DFT results

Task: estimate the DFT-PBEsol result for Sb substituting for Si in La3CuAl3Si2 (space group P31m) (1 in 6).
Answer: mean density of states in a window of roughly ±0.4 eV centred on E_F 0.451 states/eV per atom

Q: What does DFT-PBEsol give for ScHfZr6 (space group P-6m2)?
A: The mean density of states in a window of roughly ±0.4 eV centred on E_F is 0.977 states/eV per atom.

Task: estimate the DFT-PBEsol result for CoAl6Ge2 (space group P31m, No. 157).
Answer: mean density of states in a window of roughly ±0.4 eV centred on E_F 0.297 states/eV per atom

Task: estimate the DFT-r2SCAN result for a Pb_{Mo} center (site 4 of 4) in W5Mo7 (space group P2/m, No. 10) (1 in 14).
Answer: mean density of states in a window of roughly ±0.4 eV centred on E_F 0.519 states/eV per atom

Task: estimate the DFT-r2SCAN result for Ba3Pd2Zn4 (space group C2/m).
Answer: mean density of states in a window of roughly ±0.4 eV centred on E_F 0.616 states/eV per atom

Q: What does DFT-r2SCAN give for ZrSc3Ir6In4 (space group Pm, No. 6)?
A: The mean density of states in a window of roughly ±0.4 eV centred on E_F is 0.556 states/eV per atom and the mixing enthalpy with respect to R3m Sc2Ir3In2 and R3m Zr2Ir3In2 is 3.396 meV/atom.

Q: What does AM05 give for a neutral Si vacancy (site 3 of 8) in Si2CGe (space group Pm) (32-atom cell)?
A: The mean density of states in a window of roughly ±0.4 eV centred on E_F is 0.194 states/eV per atom.

Q: What does DFT-r2SCAN give for a Sr_{Ba} center in Ba2IrPt3Ge4 (space group P-4m2, No. 115) (1 in 8)?
A: The mean density of states in a window of roughly ±0.4 eV centred on E_F is 0.531 states/eV per atom.

Task: estimate the vdW-DF3-opt2 result for a Pb_{Ta} center in TaIrSi (space group Pnma, No. 62) (1 in 8).
Answer: mean density of states in a window of roughly ±0.4 eV centred on E_F 0.410 states/eV per atom

Q: What does GAM give for Mo substituting for Pd in Pd2B (space group Pnnm) (1 in 16)?
A: The mean density of states in a window of roughly ±0.4 eV centred on E_F is 0.355 states/eV per atom.

Task: estimate the BEEF-vdW result for a neutral Sc_{Pd} center (14-fold site) in Sc5RhPd4 (space group P4/mmm, No. 123) (40-atom cell).
Answer: mean density of states in a window of roughly ±0.4 eV centred on E_F 0.802 states/eV per atom

Task: estimate the DFT (LDA) result for a neutral V_{Se} center in Y6Ge3Se2Te (space group C2/m, No. 12) (36-atom cell).
Answer: mean density of states in a window of roughly ±0.4 eV centred on E_F 0.310 states/eV per atom

Task: estimate the DFT-HSE06 result for Hf substituting for Sc (14-fold site) in Mg4Sc3Ag (space group P4/mmm) (1 in 12).
Answer: mean density of states in a window of roughly ±0.4 eV centred on E_F 0.573 states/eV per atom

Q: What does DFT-PBEsol give for CuNi5Sb2 (space group I4/mmm, No. 139)?
A: The mean density of states in a window of roughly ±0.4 eV centred on E_F is 0.765 states/eV per atom and the mixing enthalpy with respect to Pm-3m Ni3Sb and Pm-3m Cu3Sb is 11.93 meV/atom.

Q: What does SOGGA11 give for Mg substituting for Ti in C15 TiCo2 (space group Fd-3m) (1 in 8)?
A: The mean density of states in a window of roughly ±0.4 eV centred on E_F is 1.581 states/eV per atom.

Q: What does DFT-r2SCAN give for Fe2CoGa (space group P4/mmm)?
A: The mean density of states in a window of roughly ±0.4 eV centred on E_F is 0.513 states/eV per atom, the spin polarization near the Fermi level is -30.89 % and the highest spin moment of any atom is 2.781 μB.

Task: estimate the TM result for Ti2ZnAl (space group P4/mmm, No. 123).
Answer: mean density of states in a window of roughly ±0.4 eV centred on E_F 0.932 states/eV per atom

Q: What does DFT-r2SCAN give for a Si_{Ge} center in Sr2NiGe (space group R3m, No. 160) (1 in 7)?
A: The mean density of states in a window of roughly ±0.4 eV centred on E_F is 0.819 states/eV per atom.

Q: What does DFT-HSE06 give for a neutral Se vacancy (next to 2 Ta and 1 W) in TaWSe4 (space group Pmma) (24-atom cell) (remark: doubtful: the average over energy may be far from the value at the Fermi level itself, and can even change the other way)?
A: The mean density of states in a window of roughly ±0.4 eV centred on E_F is 0.157 states/eV per atom.

Q: What does r²SCAN+D3(BJ) give for As substituting for Si (site 3 of 3) in PtPdSi (space group Pm) (1 in 12)?
A: The mean density of states in a window of roughly ±0.4 eV centred on E_F is 0.176 states/eV per atom.

Q: What does DFT-HSE06 give for Sc4Ru2GaSn (space group R-3m)?
A: The mean density of states in a window of roughly ±0.4 eV centred on E_F is 0.391 states/eV per atom.

Task: estimate the DFT-PBEsol result for a neutral V_{C} center (site 2 of 2) in Nb8RuAl3C4 (space group Imm2, No. 44) (32-atom cell).
Answer: mean density of states in a window of roughly ±0.4 eV centred on E_F 0.513 states/eV per atom

Q: What does GFN1-xTB (tight binding) give for W3SnS7Se (space group P3m1, No. 156) (remark: doubtful: it relaxed to a cell whose proportions differ from the given one's by over 8%)?
A: The mean density of states in a window of roughly ±0.4 eV centred on E_F is 0.053 states/eV per atom.

Q: What does DFT-r2SCAN give for an In_{Pd} center in PdNi4Cu3 (space group P2/c, No. 13) (1 in 4)?
A: The mean density of states in a window of roughly ±0.4 eV centred on E_F is 0.854 states/eV per atom, the total spin moment per cell is 9.629 μB and the highest spin moment of any atom is 0.712 μB.

Task: estimate the HISS result for a neutral C_{i} center in Pd6CuGa (space group P4/mmm, No. 123) (32-atom cell).
Answer: mean density of states in a window of roughly ±0.4 eV centred on E_F 0.461 states/eV per atom

Task: estimate the MGGAC result for an Ag_{Ru} center (site 3 of 4) in Ru7Rh2Pt (space group P-6m2, No. 187) (14.3% Ag).
Answer: mean density of states in a window of roughly ±0.4 eV centred on E_F 1.011 states/eV per atom

Q: What does DFT-HSE06 give for an Y_{La} center in LaRuPdSi2 (space group I-4m2, No. 119) (1 in 9)?
A: The mean density of states in a window of roughly ±0.4 eV centred on E_F is 0.340 states/eV per atom.

Q: What does DFT-PBEsol give for a sheet of MnS2 (remark: doubtful: the moment doesn't fit the electron count, so bands are partly filled on this k-mesh)?
A: The mean density of states in a window of roughly ±0.4 eV centred on E_F is 0.404 states/eV per atom, the spin polarization near the Fermi level is -28.99 % and the highest spin moment of any atom is 2.603 μB.

Task: estimate the MS1 result for a Sn_{Mg} center (next to 4 In and 8 Mg) in ordered Mg3In0.5Al0.5 (space group P4/mmm, No. 123) (1 in 24).
Answer: mean density of states in a window of roughly ±0.4 eV centred on E_F 0.407 states/eV per atom

Task: estimate the HISS result for yttrium hexaboride (space group Pm-3m, No. 221).
Answer: mean density of states in a window of roughly ±0.4 eV centred on E_F 0.104 states/eV per atom

Q: What does MS-B86bl give for CaMgIn (space group Pnma, No. 62)?
A: The mean density of states in a window of roughly ±0.4 eV centred on E_F is 0.589 states/eV per atom.

Task: estimate the DFT-r2SCAN result for a neutral Bi vacancy in Sc2Cu2Bi (space group P4/mbm) (30-atom cell).
Answer: mean density of states in a window of roughly ±0.4 eV centred on E_F 0.578 states/eV per atom